DFT-PBEsol run on alpha-cristobalite SiO2 (P41212), +3% uniaxial strain along [001], other dimensions held finished: energy relative to the unstrained cell = 1.849 meV/atom, uniaxial stress, positive in tension = 1.341 GPa
PET-OMat-S (machine-learned potential) run on MgSr5S6 (C2/m), +1.2% uniaxial strain along [010] (remark: without LO-TO splitting) finished: highest zone-center phonon = 255 cm-1
DFT-PBEsol run on CuAgTi (I4mm), on the lattice of ZrAgCu finished: Drude plasma energy (along c) = 2.246 eV, resistivity times mean free path, ρλ (mean over directions) = 20.88 10⁻¹⁶ Ω m², resistivity times mean free path, ρλ (in the basal plane) = 18.13 10⁻¹⁶ Ω m², resistivity times mean free path, ρλ (along c) = 29.98 10⁻¹⁶ Ω m²
r2SCAN+rVV10 run on WS3 (P4/ncc) (remark: doubtful: it includes the strain energy of another functional's geometry) finished: formation energy = -0.43 eV/atom
r2SCAN+D3(BJ)+SOC run on HgCdTe2 (P-4m2), 2 + 2 superlattice finished: volume = 34.5 Å³/atom
DFT-HSE06 run on PbCs2F2Cl2 (I4/mmm) finished: formation energy = -2.21 eV/atom
DFT-PBEsol run on PtSr4 (P2/m) finished: elastic Debye temperature = 133.5 K
DFT-HSE06 run on SnGe3SeTe3 (Pm), -0.5% biaxial strain in the (001) plane finished: calculated smallest direct gap = 0.854 eV
BLYP run on AlAgZr (P-6m2), +1.5% uniaxial strain along [0001] finished: density of states within about 0.2 eV of the Fermi level = 0.724 states/eV per atom, mean Fermi velocity = 3.373 10⁵ m/s, energy relative to the unstrained cell = 0.921 meV/atom, uniaxial stress, positive in tension = 1.057 GPa
AM05+U+SOC run on PtPdEuCaGe6 (Amm2) finished: density of states within about 0.4 eV of the Fermi level = 0.327 states/eV per atom, largest spin moment on one atom = 6.705 μB, largest orbital moment on one atom, in size = 0.038 μB
SevenNet-0 (machine-learned potential) run on GaRh2BaAs (I4mm) finished: elastic constant C44 = 22.96 GPa, Poisson's ratio (Hill average) = 0.344, longitudinal speed of sound in a polycrystal = 3.206 km/s, transverse speed of sound in a polycrystal = 1.563 km/s, elastic Debye temperature = 188.0 K
DFT-PBEsol run on AlCo2Si2 (P-3m1), +3% biaxial strain in the (0001) plane, other dimensions held (remark: without LO-TO splitting) finished: highest zone-center phonon = 421 cm-1